First-principles data

According to r2SCAN+SOC, the (110) facet of BaCa3Sr2 in P4/mmm (6.5 Å thick film) (remark: doubtful: the cells may differ in a second way, such as a distortion that only some of them made, so their differences needn't come from the stated change) has a work function Φ of 2.5 eV.